crystal	symmetry	case	functional	conduction band minimum below the vacuum level [eV]
(010)-oriented orthorhombic Al₂GaP₂As surface	Imm2	7.8 Å thick film	DFT (LDA)	4.47
monoclinic Hf₂Sn₃S₉Se	Cm	free-standing 2D crystal, 2-layer	DFT (LDA)	5.63
rhombohedral cesium gold fluoride (CsAuF₆)	R3̄	(112̄0) face, 11.9 Å thick film	optB88-vdW	6.72
LaYO4	Cm	(010) surface, 4.0 Å film	DFT-PBEsol	1.26